Calculated properties

SevenNet-l3i5 (machine-learned potential) gives TiMoHfO9 [P4mm, No. 99] (remark: doubtful: it relaxed to a cell whose proportions differ from the given one's by over 8%) a volume of 16 Å3/atom.

r²SCAN predicts that LuBiO4 [P21/c, No. 14] (-1% [001] uniaxial strain) has a volume of 13 Å3/atom.

GGA-PBEsol gives RbYIn2Br6 [R3, No. 146] a volume of 38 Å3/atom.

MEAM (force field) predicts that Fe3Ni7 [C2/m] (+3% biaxial strain in the (001) plane) has a volume of 12 Å3/atom.